HfSbTe (space group #71) by r2SCAN+rVV10 => formation enthalpy -0.76 eV per atom
Ba2Sn3O8 (space group C2/m) by DFT-r2SCAN => electron mass parallel to the b-axis 0.32 m₀, electron m* at 5° relative to the c axis 0.39 m₀, me* at 5° from the (100) plane normal 0.49 m₀
FeOF₃ (space group #2) by r2SCAN+U+rVV10 => mean atomic volume 15.0 Å³ per atom
La3TiSe6 (space group Cmc21) by r2SCAN+rVV10 => n-type DOS effective mass 4.1 m₀, NC (300 K) 2.1e+20 per cm³, energy offset of the next same-spin conduction band 0.00 eV, separation between the spin-up and spin-down conduction band minima 0.25 eV, hole effective mass mh* 19 m₀, hole DOS mass mdh 9.0 m₀
Ag₂GaSn (space group #123) by DFT-r2SCAN => shortest Ag–Ag bond length 2.97 Å, distance between the nearest gallium and tin atoms 2.97 Å
perovskite CdVO₃ (space group #62) by r2SCAN+U => n-type DOS effective mass 1.6 m₀, NC (300 K) 5.1e+19 per cm³, energy offset of the next same-spin conduction band 0.70 eV, hole effective mass mh* 3.5 m₀, hole DOS mass mdh 5.1 m₀, effective valence band density of states (300 K) 2.9e+20 per cm³
Sc₃CuAu₂ (space group #123) by DFT-r2SCAN (remark: metallic, and in good metals electrons carry most of the heat) => bulk-to-shear modulus ratio 2.48, longitudinal sound velocity 4.35 km/s, shear wave velocity 2.23 km/s, average speed of sound 2.50 km/s, Debye temperature (ΘD) 281 K, minimum lattice thermal conductivity κ_min 0.70 W/(m K)
Ra₂PtH₆ (space group #64) by r2SCAN shifted to the HSE06 gap => long-wavelength index of refraction 2.22, electronic dielectric constant 4.93, refractive index at 589 nm 2.39, birefringence Δn at long wavelengths 0.165, double refraction for 589 nm light 0.299, Abbe number 7.2
CaCu₃Si₂ (space group #12) by DFT-r2SCAN => formation enthalpy -0.30 eV per atom
HfFeRhSn (space group #216) by DFT-r2SCAN => unscreened free-carrier plasma energy ħω_p 2.87 eV, ħω of the lowest plasmon 15.43 eV, opaque-surface solar absorptance α_sol 52 %, luminous transmittance of a 10 nm thick film 32 %, mean imaginary part of the interband dielectric function from 800 to 2500 nm 28
Mg₂HfPd₂ (space group #65) by DFT-r2SCAN => intraband plasma frequency 5.52 eV, square root of the mean-square Fermi velocity 6.83 ×10⁵ m/s, ρ0λ product 11.7 ×10⁻¹⁶ Ω m², smallest principal plasma frequency 5.38 eV, highest plasma frequency ωp in any direction 5.75 eV, best-axis ρλ 10.9 ×10⁻¹⁶ Ω m²
Sr₃Pt₄Ga₄ (space group #217) by DFT-r2SCAN => distance between the nearest platinum and gallium atoms 2.42 Å, distance between the nearest strontium and gallium atoms 3.21 Å
RbBe₄(BO₃)₃ (space group #62) by DFT-r2SCAN => single-crystal elastic constant C11 153 GPa, single-crystal elastic constant C12 74.0 GPa, single-crystal elastic constant C13 39.5 GPa, single-crystal elastic constant C22 191 GPa, single-crystal elastic constant C23 43.1 GPa, single-crystal elastic constant C33 51.5 GPa
BaYSe₂ (space group #166) by r2SCAN+rVV10 => real part of the dielectric function at 633 nm 0.48, imaginary part of the relative permittivity at 633 nm 0.85
Rb₂CaCu₂Cl₆ (space group #12) by r2SCAN+rVV10 => formation enthalpy -1.82 eV per atom
CuAgAu₂ (space group #123) by DFT-r2SCAN => intraband plasma frequency 8.35 eV, square root of the mean-square Fermi velocity 12.6 ×10⁵ m/s, ρ0λ product 9.09 ×10⁻¹⁶ Ω m², smallest principal plasma frequency 7.71 eV, highest plasma frequency ωp in any direction 8.65 eV, best-axis ρλ 8.36 ×10⁻¹⁶ Ω m²
BaSr₂CaPt (space group #123) by DFT-r2SCAN => single-crystal elastic constant C11 47.4 GPa, single-crystal elastic constant C12 11.0 GPa, single-crystal elastic constant C13 13.4 GPa, single-crystal elastic constant C33 43.2 GPa, single-crystal elastic constant C44 11.7 GPa, single-crystal elastic constant C66 10.0 GPa
K₂Pd₃PtSe₆ (space group #166) by r2SCAN+rVV10 => splitting of the top two valence bands 0.03 eV
Rb₃AgF₆ (space group #14) by r2SCAN shifted to the HSE06 gap => long-wavelength index of refraction 1.57, electronic dielectric constant 2.47, refractive index at 589 nm 1.61, birefringence Δn at long wavelengths 0.008, double refraction for 589 nm light 0.010, Abbe number 14
RbAg5Se3 (space group P4/nbm) by DFT-r2SCAN => small-sphere absorption in water over the 400–700 nm range 6.4 μm²/μm³, small-sphere absorption in water over the 700–1350 nm range 2.3 μm²/μm³
Hf4AuGaN2 (space group P-6m2) by DFT-r2SCAN => intraband plasma frequency 3.79 eV, square root of the mean-square Fermi velocity 5.26 ×10⁵ m/s, ρ0λ product 18.9 ×10⁻¹⁶ Ω m², smallest principal plasma frequency 2.24 eV, highest plasma frequency ωp in any direction 4.36 eV, best-axis ρλ 14.6 ×10⁻¹⁶ Ω m²
Zr₆C₂O₃N (space group #12) by DFT-r2SCAN => mean atomic volume 12.5 Å³ per atom
La₈AuSn₂ (space group #12) by DFT-r2SCAN => single-crystal elastic constant C46 0.7 GPa
Mg3Zn8In (space group P3m1) by DFT-r2SCAN => interband imaginary permittivity ε″ at 3 eV 9.1, interband imaginary permittivity ε″ at 5 eV 1.6
LuCuSeS (space group #156) by DFT-r2SCAN => distance between the nearest copper and sulfur atoms 2.27 Å, distance between the nearest copper and selenium atoms 2.44 Å, distance between the nearest lutetium and sulfur atoms 2.64 Å
Ag₂PbIrCl₈ (space group #10) by r2SCAN+rVV10 => Ag 4d partial density of states at the Fermi level per eV per Ag atom 0.64, Pb 6s partial density of states at the Fermi level per eV per Pb atom 0.12, Pb 6p partial density of states at the Fermi level per eV per Pb atom 0.010, Ir 5d partial density of states at the Fermi level per eV per Ir atom 1.62, Cl 3p partial density of states at the Fermi level per eV per Cl atom 0.39
KUO₂S (space group #99) by DFT-r2SCAN => E_above_hull 38 meV/atom, cohesive energy 5.67 eV per atom, calculated density 5.78 g/cm³, formation energy with SOC -2.709 eV per atom
PrIr₂B₂ (space group #70) by DFT-r2SCAN => real part of the dielectric function at 633 nm 8.3, imaginary part of the relative permittivity at 633 nm 11
CsAcO₂ (space group #166) by DFT-r2SCAN => me* (∥ ab) 0.51 m₀, conduction-band effective mass along c 0.68 m₀
Y₁₁Co₄In₉ (space group #65) by DFT-r2SCAN => mean atomic volume 23.9 Å³ per atom
Co2TeSe3 (space group C2/m) by r2SCAN+rVV10 => mean imaginary part of the interband dielectric function from 800 to 2500 nm 27
YFe₄B₄ (space group #86) by DFT-r2SCAN => electronic DOS at the Fermi energy 0.39 per eV per atom